Calculated properties

With r²SCAN+rVV10, we obtain for Ca₂CuI₂O₂ [I4/mmm, tetragonal] a net magnetic moment of 0.00 μB/atom.
Calculations on Sc3TiRh4 [P4/mmm] with r²SCAN yield a width of hyperbolic range of 0.00 eV and a mean interband ε2 from 800 to 2500 nm of 38.